Computed values

[rev-vdW-DF2//r2SCAN+rVV10] ZnEt2 adsorbed on bare Si0.5Ge0.5(100), with buckled dimers (p(2×2)), coverage 0.82 per nm², intact (remark: the same calculation in r2SCAN+rVV10 missed its lab check; one random arrangement of the alloy; at best metastable, as a reacted form is lower in r2SCAN+rVV10): binding energy to the surface (negative if bound) = -0.69 eV
[r2SCAN+rVV10] EtI adsorbed on α-cristobalite SiO2(101) with 2.4 OSiMe3 and 2.4 OH per nm², coverage 0.61 per nm², intact (remark: not checked against measurements; one of several forms of this termination): binding energy to the surface (negative if bound) = -0.44 eV
[HSE06-D3//r2SCAN+rVV10] O₃/α-Al₂O₃(0001) adsorption system, fluorinated surface with 15.3 bridging fluorine atoms/nm², coverage 0.73 per nm², intact (remark: not checked against measurements): binding energy to the surface (negative if bound) = -0.14 eV
[optB88-vdW//rev-vdW-DF2] HMe-amd adsorbed on Al-terminated θ-CuAl2(001), HMe-amd: N,N'-dimethylacetamidine (remark: the same calculation in rev-vdW-DF2 missed its lab check): ΔE_ads (negative for stable adsorption) = -2.24 eV, formation energy relative to CH₄(g), NH₃(g) and H₂(g) = 2.25 eV
[rev-vdW-DF2] NO adsorbed on bare Rh(111), coverage 1.01 per nm², intact (remark: the same calculation in r2SCAN+rVV10 missed its lab check): binding energy to the surface (negative if bound) = -2.66 eV
[RPBE//rev-vdW-DF2] AlH2(EtCp) adsorbed on Al/Ir-terminated IrAl(110) (remark: the same calculation in rev-vdW-DF2 missed its lab check; a bond is so stretched that an adsorbate may be little more than its pieces; a pose with a barely broken bond is lower; some starts fell apart, so it may be short-lived): ΔE_ads (negative for stable adsorption) = -1.89 eV, formation energy E_f with respect to solid aluminum and gaseous CH₄ and H₂ = 6.77 eV
[r2SCAN+rVV10] AlCl₃ adsorption on TiN(111) carrying a complete F overlayer in the positions of the next N plane, coverage 1.08 per nm², intact (remark: not checked against measurements; an idealized termination; counts from the monomer, though the vapour can be largely dimers; at best metastable, as a reacted form is lower in r2SCAN+rVV10): binding energy to the surface (negative if bound) = -0.79 eV
[RPBE//rev-vdW-DF2] adsorbed SiHBr₃ on the Si termination of C49-TiSi₂(021) (indexed with a < c < b) (remark: the same calculation in rev-vdW-DF2 missed its lab check): ΔE_ads (negative for stable adsorption) = 0.23 eV, formation energy relative to HBr(g), SiH₄(g) and H₂(g) = -1.83 eV